TiW3 (Immm) by HSEsol → density of electronic states g(E) within roughly 0.2 eV on either side of the Fermi level 0.609 states/eV per atom, average Fermi velocity 5.066 10⁵ m/s
CaPdAuGa2, (100) slab, ~8 Å thick, indexed on the ordered crystal's axes by vdW-DF3-opt1 (remark: doubtful) → density of electronic states g(E) within roughly 0.2 eV on either side of the Fermi level 0.649 states/eV per atom
Pd8AuIn2 (C2/m, monoclinic), (100) face, thickness t = 13.4 Å by HSE06 → density of electronic states g(E) within roughly 0.2 eV on either side of the Fermi level 0.244 states/eV per atom
Rh2In3 (P-3m1, trigonal), (0001) face, thickness t = 21.9 Å by WC → density of electronic states g(E) within roughly 0.2 eV on either side of the Fermi level 0.548 states/eV per atom
ScGe (I41/amd) by r2SCAN → density of electronic states g(E) within roughly 0.2 eV on either side of the Fermi level 0.675 states/eV per atom
TiMoSi (P-62m, hexagonal), (10-10) face, thickness t = 5.9 Å by HSE12s → density of electronic states g(E) within roughly 0.2 eV on either side of the Fermi level 0.626 states/eV per atom
MgNb2Ir2 (P4/mbm, tetragonal), (100) face, thickness t = 7.6 Å by r2SCAN+SOC → density of electronic states g(E) within roughly 0.2 eV on either side of the Fermi level 0.994 states/eV per atom
BaMg2Ga6 (Immm, orthorhombic), (100) face, thickness t = 8.6 Å by TM (remark: doubtful) → density of electronic states g(E) within roughly 0.2 eV on either side of the Fermi level 0.355 states/eV per atom
La3Pd2Sn4 (C2/m) by vdW-DF-cx → density of electronic states g(E) within roughly 0.2 eV on either side of the Fermi level 0.567 states/eV per atom
Pt2Ni5Ga2 (C2/m, monoclinic), (110) face, thickness t = 10.1 Å by r2SCAN → density of electronic states g(E) within roughly 0.2 eV on either side of the Fermi level 1.258 states/eV per atom
PuPt (Cmcm), (001) surface, 8.5 Å film by PBEsol → density of electronic states g(E) within roughly 0.2 eV on either side of the Fermi level 4.285 states/eV per atom, spin polarization near E_F 88.51 %, largest local spin magnetic moment μ_spin 5.019 Bohr magnetons
LaScSe2 (R-3m, rhombohedral), (11-20) face, thickness t = 11.9 Å by HSE12s → density of electronic states g(E) within roughly 0.2 eV on either side of the Fermi level 0.435 states/eV per atom
SrNiCuSi (R3m, rhombohedral), (11-20) face, thickness t = 8.1 Å by PBEsol → density of electronic states g(E) within roughly 0.2 eV on either side of the Fermi level 0.619 states/eV per atom
TiCu3 (P6_3/mmc, hexagonal), (0001) face, thickness t = 8.3 Å by r2SCAN → density of electronic states g(E) within roughly 0.2 eV on either side of the Fermi level 1.091 states/eV per atom
ScZrIrAg (F-43m, cubic), (110) face, thickness t = 4.7 Å by optB88-vdW → density of electronic states g(E) within roughly 0.2 eV on either side of the Fermi level 1.008 states/eV per atom
TaVWSi6 (Fmm2), (110) surface, 7.9 Å film by PBEsol → density of electronic states g(E) within roughly 0.2 eV on either side of the Fermi level 0.491 states/eV per atom
Zr2RhNi6 (C2/m, monoclinic) by PBEsol → density of electronic states g(E) within roughly 0.2 eV on either side of the Fermi level 0.985 states/eV per atom
Y4SeS2 (R-3m, rhombohedral), (11-20) face, thickness t = 5.8 Å by PBEsol → density of electronic states g(E) within roughly 0.2 eV on either side of the Fermi level 0.779 states/eV per atom
CoAu5, (101) slab, roughly 11 Å in thickness, a {331} face of the cubic parent, outermost gold substituted with silver by HSE12 → density of electronic states g(E) within roughly 0.2 eV on either side of the Fermi level 0.250 states/eV per atom, spin polarization near E_F -8.24 %, largest local spin magnetic moment μ_spin 2.496 Bohr magnetons
Rh2ZnB (Cmcm, orthorhombic), (110) face, thickness t = 8.4 Å by HISS → density of electronic states g(E) within roughly 0.2 eV on either side of the Fermi level 0.244 states/eV per atom
Au4Sn2Bi3 (C2/m, monoclinic) by HSE12s → density of electronic states g(E) within roughly 0.2 eV on either side of the Fermi level 0.421 states/eV per atom
Sc3PtZn3Si2 (P-62m), (10-10) surface, 5.6 Å film by r2SCAN+SOC → density of electronic states g(E) within roughly 0.2 eV on either side of the Fermi level 0.401 states/eV per atom
Au3Ag2In (P-6m2, hexagonal), (11-20) face, thickness t = 8.9 Å by r2SCAN → density of electronic states g(E) within roughly 0.2 eV on either side of the Fermi level 0.322 states/eV per atom
Au3Cu2In (Cmmm, orthorhombic), (010) face, thickness t = 19.4 Å by r2SCAN → density of electronic states g(E) within roughly 0.2 eV on either side of the Fermi level 0.298 states/eV per atom
Sc3Se2S (Immm, orthorhombic) by HSE06 → density of electronic states g(E) within roughly 0.2 eV on either side of the Fermi level 0.398 states/eV per atom
ThNiAl (P-62m, hexagonal), (10-10) face, thickness t = 18.0 Å by PBEsol → density of electronic states g(E) within roughly 0.2 eV on either side of the Fermi level 0.613 states/eV per atom
Mg5Y (R32, rhombohedral), (10-10) face, thickness t = 8.0 Å by r2SCAN → density of electronic states g(E) within roughly 0.2 eV on either side of the Fermi level 0.694 states/eV per atom
WRh (P4/mmm, tetragonal), (110) face, thickness t = 11.6 Å by MS-PBEl → density of electronic states g(E) within roughly 0.2 eV on either side of the Fermi level 0.765 states/eV per atom
Ca3Zn (Pnma), (010) surface, 5.0 Å film by vdW-DF-cx → density of electronic states g(E) within roughly 0.2 eV on either side of the Fermi level 0.726 states/eV per atom
SrCa4Au2 (P21/m), (100) surface, 7.6 Å film by HSE06 → density of electronic states g(E) within roughly 0.2 eV on either side of the Fermi level 0.574 states/eV per atom
Y5GaAl4 (P4/mmm, tetragonal), (101) face, thickness t = 10.5 Å by HISS → density of electronic states g(E) within roughly 0.2 eV on either side of the Fermi level 0.411 states/eV per atom
Al (R-3m), (10-11) surface, 12.2 Å film by HISS → density of electronic states g(E) within roughly 0.2 eV on either side of the Fermi level 0.369 states/eV per atom